DFT results

LaSc2Zn (P4mm) by r2SCAN => average volume per atom 25 Å³/atom
Cd4STe3 (R3m) by PBEsol+D3(BJ) => average volume per atom 31 Å³/atom
K2HgSiSe4 (I-42m) by PET-MAD-S 1.6 (machine-learned potential) => average volume per atom 28 Å³/atom
PtAu (P6_3/mmc) by revTPSS => average volume per atom 16 Å³/atom
Ag2GeTe2O (Cmc2_1) by r2SCAN => average volume per atom 26 Å³/atom
Nb3Mo3Al2 (R32) by HSE06 => average volume per atom 16 Å³/atom
Mg4AuTl (I422) by SCAN => average volume per atom 22 Å³/atom
Sc3MgGa2 (P4/mmm) by HSE06 => average volume per atom 20 Å³/atom
Na2LaBiS4 (P2/m) by PET-OMat-S (machine-learned potential) => average volume per atom 25 Å³/atom
Na2MnSnS4 (I-4), +1% biaxial strain in the (001) plane by PET-OMat-S (machine-learned potential) => average volume per atom 26 Å³/atom
Ge3CO8 (C2) by r2SCAN => average volume per atom 15 Å³/atom
Ti6PtAl2 (P-62m) by PET-OMAD-S (machine-learned potential) => average volume per atom 16 Å³/atom